crystal	symmetry	system	method	remark	ionization potential [eV]	expt.
trigonal indium aluminum phosphide (InAlP₂)	P3m1, trigonal	(112̄0) surface, thickness t = 8.0 Å	HSE06	-	6.02	-
(112̄0)-oriented trigonal InAlAsSb surface	P3m1, trigonal	thickness t = 10.8 Å	HSE06	-	5.35	-
monoclinic lithium copper oxide (LiCuO₂)	C2/m, monoclinic	(100) surface, thickness t = 12.5 Å	PBEsol	-	6.04	-
monoclinic magnesium metavanadate (MgV₂O₆)	C2/m, monoclinic	(110) surface, thickness t = 6.5 Å	PBEsol	-	7.50	-
(110)-oriented B3 titanium monocarbide surface	-	thickness t = 11.6 Å	LAK	-	3.72	-
TiSnSe4	Imma	(110) surface, 10.6 Å film	PBE	-	5.82	-
antimony(III) selenide (Sb₂Se₃)	-	freestanding sheet	r2SCAN	-	5.43	-
In2S3	R-3c	(0001) surface, 11.6 Å film	HSE06@PBE	-	7.37	-
rhombohedral SnBiSbTe₄	R3m, rhombohedral	freestanding sheet, 2 ML	rev-vdW-DF2	doubtful	5.03	-
(010)-oriented monoclinic Cd₄S₃Se surface	Cm, monoclinic	thickness t = 4.2 Å	PBE0@PBE	-	7.12	-
(112̄0)-oriented rhombohedral SnGeSTe surface	R3m, rhombohedral	thickness t = 6.2 Å	PBEsol	-	4.52	-
CdHg4S5	I-4m2	(100) surface, 8.5 Å film	PBE	-	5.68	-
beta-GaSe	P63/mmc	sheet, 3 layers	LDA	-	5.46	GaSe (phase not stated): ionisation energy = 5.4 eV
(112̄0)-oriented trigonal GaAlNP surface	P3m1, trigonal	thickness t = 3.5 Å	RPBE	-	5.48	-
(010)-oriented monoclinic Al₄PAs₂Sb surface	Cm, monoclinic	thickness t = 6.1 Å	optB88-vdW	-	5.31	-
(112̄0)-oriented rhombohedral SnGeSeTe surface	R3m, rhombohedral	thickness t = 4.2 Å	HSE06@PBE	-	5.08	-
(112̄0)-oriented rhombohedral Pb₄S₃Se surface	R3̄m, rhombohedral	thickness t = 4.2 Å	HSE03	-	5.15	-
orthorhombic NaTaO3	Pnma	(001) surface, 10.9 Å film	HSE06	-	7.43	-
SnGeN2	Ima2	(010) surface, 3.8 Å film	PBE	-	4.90	-
rhombohedral beryllium tin arsenide (BeSnAs₂)	R3m, rhombohedral	(112̄0) surface, thickness t = 7.9 Å	LDA	-	5.06	-
(112̄0)-oriented alpha-germanium monotelluride surface	-	thickness t = 8.4 Å	HSE06@PBE	-	5.01	-
ZrTiPt₂Se₄Te₄	-	freestanding sheet	HSE06	doubtful	5.16	-
Hf₂ZrS₄Te₂	-	neutral point defect Te_{Hf} in a sheet, 36-atom supercell	PBE	-	5.56	-
orthorhombic tungsten molybdenum selenide (WMoSe₄)	Pmmn, orthorhombic	freestanding sheet, 1 ML	rev-vdW-DF2	-	5.43	-
(110)-oriented ZB gallium(III) arsenide surface	-	thickness t = 12.2 Å	WC	-	4.86	ionisation energy = 5.47 eV ((110) face, 300 K, photoelectric threshold)
monoclinic lead tin oxide (PbSnO₂)	P2₁/m, monoclinic	freestanding sheet, 1 ML	PBE	-	4.54	-
(100)-oriented monoclinic Mg₅Se₂Te₃ surface	C2/m, monoclinic	thickness t = 4.6 Å	PBE0@PBE	-	6.27	-
trigonal MoSeTe	P3̄m1, trigonal	freestanding sheet, 2 ML	HSE06@PBE	-	5.54	-
(112̄0)-oriented trigonal GeSi₅ surface	P3m1, trigonal	7.8 Å thick hydrogen-passivated film	r2SCAN	-	4.88	-
Sn3SSe5	Cm	sheet, 2 layers	LDA	doubtful	6.07	-
rhombohedral tin germanide (SnGe)	R3̄m, rhombohedral	(112̄0) surface, 6.4 Å thick hydrogen-passivated film	PBE	-	4.59	-
rhombohedral GeBiSbTe₄	R3m, rhombohedral	freestanding sheet, 2 ML	rev-vdW-DF2	doubtful	4.85	-